DFT results

HSE06 predicts that F_i-N_O in GaInO4Zn (P2/m) (cations ordered, energetically most favourable configuration at each charge) (remark: the pair may not be bound; not checked against measurements) has a formation enthalpy change ΔHf of the defect (q = -2, EF = E_VBM) at -1.5% hydrostatic volumetric strain of 130 meV, a formation enthalpy change ΔHf of the defect (q = -2, EF = E_VBM) at +1.5% hydrostatic volumetric strain of -135 meV, an E_form(ε_biax = -2%) − E_form(ε_biax = 0), (001) plane, q = -2, EF = EV of 461 meV, an E_form(ε_biax = +2%) − E_form(ε_biax = 0), (001) plane, q = -2, EF = EV of -488 meV, a formation energy change ΔE_form at the VBM for defect charge -2 (uniaxial stress ∥ [100], -1% strain) of 51 meV and a formation energy change ΔE_form at the VBM for defect charge -2 (uniaxial stress ∥ [100], +1% strain) of -51 meV.